DyGa3Ru (space group Pm-3m) by r²SCAN => 5d-projected local density of states at the Fermi level per eV per dysprosium atom 0.33, 4d-projected local density of states at the Fermi level per eV per ruthenium atom 0.64, 4s-projected local density of states at the Fermi level per eV per gallium atom 0.037, 4p-projected local density of states at the Fermi level per eV per gallium atom 0.17
InZn2Zr3 (space group P4/mmm) by r²SCAN => 4d-projected local density of states at the Fermi level per eV per zirconium atom 1.18, 3d-projected local density of states at the Fermi level per eV per zinc atom 0.016, 5s-projected local density of states at the Fermi level per eV per indium atom 0.010, 5p-projected local density of states at the Fermi level per eV per indium atom 0.22
Ca2Cu4Ga3Mg (space group P-4m2) by r²SCAN => 3d-projected local density of states at the Fermi level per eV per calcium atom 0.48, 3d-projected local density of states at the Fermi level per eV per copper atom 0.11, 4s-projected local density of states at the Fermi level per eV per gallium atom 0.048, 4p-projected local density of states at the Fermi level per eV per gallium atom 0.72
MgNiSn6Sr2 (space group P-3m1) by r²SCAN => 4d-projected local density of states at the Fermi level per eV per strontium atom 0.30, 3d-projected local density of states at the Fermi level per eV per nickel atom 0.87, 5s-projected local density of states at the Fermi level per eV per tin atom 0.11, 5p-projected local density of states at the Fermi level per eV per tin atom 0.50
NiPt6Ti (space group P4/mmm) by r²SCAN => 3d-projected local density of states at the Fermi level per eV per titanium atom 0.60, 3d-projected local density of states at the Fermi level per eV per nickel atom 1.28, 5d-projected local density of states at the Fermi level per eV per platinum atom 0.84
Bi3Rh9Si2Y3 (space group P-62m) by r²SCAN => 4d-projected local density of states at the Fermi level per eV per yttrium atom 0.33, 4d-projected local density of states at the Fermi level per eV per rhodium atom 0.38, 3p-projected local density of states at the Fermi level per eV per silicon atom 0.13, 6s-projected local density of states at the Fermi level per eV per bismuth atom 0.074, 6p-projected local density of states at the Fermi level per eV per bismuth atom 0.23
TiPtCuAu (space group I-4m2) by r²SCAN => 3d-projected local density of states at the Fermi level per eV per titanium atom 0.89, 5d-projected local density of states at the Fermi level per eV per platinum atom 0.21, 3d-projected local density of states at the Fermi level per eV per copper atom 0.053, 5d-projected local density of states at the Fermi level per eV per gold atom 0.16
Co5Ge2 (space group P6_3cm) by r²SCAN => 3d-projected local density of states at the Fermi level per eV per cobalt atom 0.97, 4s-projected local density of states at the Fermi level per eV per germanium atom 0.044, 4p-projected local density of states at the Fermi level per eV per germanium atom 0.23